Calculated properties

1. O1 Zn1 in P63mc, Zn vacancy at the perfect basal screw dislocation, Burgers vector 1/3⟨11-20⟩, line along ⟨11-20⟩, core structure: shuffle set, in the middle of a six-membered ring, one defect per 12.9 Å of line: HSE06 on r2SCAN geometries (remark: not checked against measurements) equilibrium charge state q at the dislocation core for EF = E_VBM + Eg/2 -2 e, lowest-formation-energy charge state in the bulk crystal, EF at midgap -2 e, charge transition level ε(0/-1) at the dislocation core, relative to the bulk VBM 0.77 eV, charge transition level ε(-1/-2) at the dislocation core, relative to the bulk VBM 0.95 eV, charge transition level ε(0/-1) in the bulk, relative to the VBM 0.58 eV, charge transition level ε(-1/-2) in the bulk, relative to the VBM 0.91 eV
2. Ga1 P1 in F-43m, Si on Ga's site at the P core of the 90° Shockley partial, Burgers vector 1/6⟨112⟩, line along ⟨110⟩, glide plane (111), core structure: glide set, with the double-period reconstruction, one defect per 15.4 Å of line: HSE06 on r2SCAN geometries (remark: not checked against measurements) equilibrium charge state q at the dislocation core for EF = E_VBM + Eg/2 -1 e, lowest-formation-energy charge state in the bulk crystal, EF at midgap 1 e
3. Ga1 Sb1 in F-43m, Be on Ga's site at the Ga core of the 90° Shockley partial, Burgers vector 1/6⟨112⟩, line along ⟨110⟩, glide plane (111), core structure: glide set, with the double-period reconstruction, one defect per 17.3 Å of line: HSE06 on r2SCAN geometries (remark: not checked against measurements; an electronic state is unsure) equilibrium charge state q at the dislocation core for EF = E_VBM + Eg/2 -1 e, lowest-formation-energy charge state in the bulk crystal, EF at midgap -1 e
4. Al1 N1 in P63mc, Ge on Al's site at the threading screw (c-type) dislocation, [0001] Burgers vector, [0001] line, energetically preferred core among those found, defect–defect distance along the line 10.0 Å: HSE06 on r2SCAN geometries (remark: not checked against measurements) equilibrium charge state q at the dislocation core for EF = E_VBM + Eg/2 1 e, lowest-formation-energy charge state in the bulk crystal, EF at midgap 1 e, charge transition level ε(+1/-1) at the dislocation core, relative to the bulk VBM 2.88 eV, charge transition level ε(+1/-1) in the bulk, relative to the VBM 4.76 eV
5. C1 Si1 in P63mc, W on Si's site at the Si core of the basal 30° Shockley partial, 4H polytype, Burgers vector 1/3⟨1-100⟩, line along ⟨11-20⟩, glide plane (0001), core structure: glide set, with its core atoms paired along the line, one defect per 12.3 Å of line: HSE06 on r2SCAN geometries (remark: not checked against measurements) equilibrium charge state q at the dislocation core for EF = E_VBM + Eg/2 1 e, lowest-formation-energy charge state in the bulk crystal, EF at midgap 1 e, charge transition level ε(+2/+1) at the dislocation core, relative to the bulk VBM 0.78 eV, charge transition level ε(+1/0) at the dislocation core, relative to the bulk VBM 1.75 eV, charge transition level ε(+2/+1) in the bulk, relative to the VBM 1.03 eV, charge transition level ε(+1/0) in the bulk, relative to the VBM 1.69 eV
6. Nb-atom interstitial in amorphous SiCN:H film material with hydrogen concentration of 39 at.%, EF = (E_VBM + E_CBM)/2: r2SCAN+rVV10 on r2SCAN geometries (remark: not checked against measurements; the glass is a bond-switching model; no lower charge was tried) thermodynamically stable charge state 0.00 e
7. interstitial Co atom in a-SiOₓ (x = 1.5), EF = (E_VBM + E_CBM)/2: PBEsol on r2SCAN geometries (remark: not checked against measurements; the glass is a bond-switching model; no lower charge was tried) thermodynamically stable charge state -1 e
8. As1 B1 in F-43m, Si on B's site at the B core of the 30° Shockley partial, Burgers vector 1/6⟨112⟩, line along ⟨110⟩, glide plane (111), core structure: glide set, with its core atoms paired along the line, one defect per 13.5 Å of line: HSE06 on r2SCAN geometries (remark: not checked against measurements) equilibrium charge state q at the dislocation core for EF = E_VBM + Eg/2 1 e, lowest-formation-energy charge state in the bulk crystal, EF at midgap 1 e